* Au$_{7}$Ag$_{2}$In$_{2}$ (Immm): DFT-PBEsol atomic volume 18 A^3/atom
* CuMo7 (P4/mmm): MACE-MPA-0 (machine-learned potential) E$_{form}$ 0.2 eV per atom
* UPt$_{4}$Cu (F$\bar{4}$3m): PET-OMat-S (machine-learned potential) G$_{H}$ 86.92 GPa, polycrystalline Young's modulus (Hill) 225.2 GPa, C$_{11}$ 267.5 GPa, C$_{12}$ 141.8 GPa, C$_{44}$ 108.0 GPa, isotropic Poisson ratio (VRH) 0.296
* GaAl3SbAs3 (P3m1), +2.4% biaxial strain in the (0001) plane: hybrid DFT (HSE06) atomic volume 25 A^3/atom
* Cd3Zn3S2Te4 (Pm): PET-OMat-S+D3(BJ) (machine-learned potential) E$_{form}$ -0.4 eV per atom
* V5W4 (P-3m1): PET-OMat-S (machine-learned potential) softest optical mode frequency at q = 0 (negative if unstable) 102.1 1/cm
* Li$_{3}$N (lithium nitride) (P6/mmm), +1% biaxial strain in the (0001) plane: DFT (r2SCAN) average high-frequency dielectric constant 5.118, direction-averaged n(0) 2.262; vs measured: unstrained Li3N (P6/mmm): refractive index = 2.12 (at 589 nm)
* BaAu2Al2 (P4/nmm), at 0.5 GPa: DFT (r2SCAN) near-Fermi-level density of states (DOS, window half-width ≈ 0.2 eV) 0.572 states/eV per atom
* RbTlZn$_{2}$As$_{2}$ (P$\bar{3}$m1): PET-OMat-S (machine-learned potential) atomic volume 28 A^3/atom
* MgCd$_{3}$Se$_{4}$ (C2/m), +3% uniaxial strain along [100]: DFT-PBEsol atomic volume 22 A^3/atom
* K$_{2}$PdH$_{6}$ (Fm$\bar{3}$m): DFT-PBEsol (remark: doubtful) directionally averaged hole effective mass (harmonic mean) 2.558 m₀
* Ta$_{2}$W$_{3}$Ni (C2), at 8 GPa: PBEsol+DMFT maximum dynamically screened moment of a d shell in the paramagnetic state 0.081 μB, largest instantaneous d-shell magnetic moment 1.061 μB, quasi-particle mass in units of the bare band mass 1.076
* HgCdSeTe (P3m1), -1.2% uniaxial strain along [1-100]: DFT (r2SCAN) E$_{strained}$ − E$_{unstrained}$ 0.490 meV atom⁻¹, σ$_{uniaxial}$ (tensile > 0) -0.409 GPa
* PtSeO$_{4}$ (Cmcm): hybrid DFT (HSE06) calculated direct band gap 1.601 eV, directionally averaged hole effective mass (harmonic mean) 2.984 m₀
* Hf$_{5}$Au (C2/m), on the lattice of Nb5Au: DFT-PBEsol near-Fermi-level density of states (DOS, window half-width ≈ 0.2 eV) 1.074 states/eV per atom
* TiMo$_{3}$S$_{6}$Te$_{2}$ (P3m1): vdW-DF2 near-Fermi-level density of states (DOS, window half-width ≈ 0.4 eV) 0.243 states/eV per atom
* GaAlS3 (Cmc21), -2.25% biaxial strain in the (010) plane, other dimensions held: optB88-vdW calculated direct band gap 2.784 eV
* Ti$_{10}$Zn$_{8}$InGa (I4/mmm): r2SCAN+SOC atomic volume 16 A^3/atom
* Ta$_{2}$Ag$_{9}$Ni (I4/mmm), I4/mmm order with 56% unlike pairs: MACE-MPA-0 (machine-learned potential) E$_{form}$ 0.3 eV per atom
* MoPd$_{4}$ (I4/mmm): PBEsol+D3(BJ)-ATM atomic volume 14 A^3/atom
* Cd$_{2}$Hg$_{2}$S$_{3}$Se (Pm), -2.25% biaxial strain in the (010) plane, other dimensions held: PBEsol0 calculated band-gap energy 1.6 eV
* FeNiAg2 (P4mm): PBEsol+SOC near-Fermi-level density of states (DOS, window half-width ≈ 0.2 eV) 0.861 states/eV per atom, maximum site-projected spin moment 2.741 μB, largest orbital moment magnitude on any atom 0.076 μB
* LaCrSi (P4/nmm): BLYP near-Fermi-level density of states (DOS, window half-width ≈ 0.2 eV) 0.906 states/eV per atom, spin polarization around the Fermi energy -30.57 %, maximum site-projected spin moment 2.083 μB
* AgBiTe (C2/c): DFT (r2SCAN) Θ$_{D}$ (elastic) 139.8 K
* RbLi2AsCl6 (R-3): DFT-PBEsol density ρ 2.397 g/cm^3, average nearest-neighbor distance 2.572 Å, unit-cell edge length a 6.316 Å, c lattice constant 23.28 Å, average nearest-neighbor distance at the 6-coordinate As site 2.491 Å
* TiNb$_{2}$Pb (P4$_{2}$/mmc): HISS (remark: without LO-TO splitting) highest Γ-point phonon frequency 271 1/cm
* Cd2Ga2O5 (R3m), on the lattice of Cd2In2O5: DFT-PBEsol near-Fermi-level density of states (DOS, window half-width ≈ 0.2 eV) 0.384 states/eV per atom
* TaCoNi (Cmcm): BEEF-vdW calculated band-gap energy 0.0 eV
* KTaO$_{3}$ (KTO) (Cmmm): hybrid DFT (HSE06) transverse sound velocity v$_{t}$ of the polycrystalline aggregate 3.217 km s⁻¹, Θ$_{D}$ (elastic) 450.6 K; vs measured: KTaO3 (Pm-3m): Debye temperature = 311 K (single crystal)
* Zn$_{3}$Be$_{2}$S$_{4}$Se (I$\bar{4}$m2): SevenNet-l3i5+D3(BJ) (machine-learned potential) G$_{H}$ 36.07 GPa, polycrystalline Young's modulus (Hill) 94.32 GPa, C$_{11}$ 137.1 GPa, C$_{12}$ 35.44 GPa, C$_{13}$ 68.06 GPa, C$_{33}$ 118.4 GPa
* SrAlBi$_{2}$ (P4/mmm): DFT-PBEsol near-Fermi-level density of states (DOS, window half-width ≈ 0.2 eV) 0.405 states/eV per atom, average Fermi velocity 8.434 10⁵ m/s, G$_{H}$ 18.84 GPa, polycrystalline Young's modulus (Hill) 49.56 GPa, C$_{11}$ 66.41 GPa, C$_{12}$ 41.82 GPa
* Fe$_{4}$PtPd$_{3}$ (P4/mmm): PET-OMat-S (machine-learned potential) G$_{H}$ 78.40 GPa, polycrystalline Young's modulus (Hill) 200.4 GPa, C$_{11}$ 280.9 GPa, C$_{12}$ 36.09 GPa, C$_{13}$ 121.0 GPa, C$_{33}$ 246.8 GPa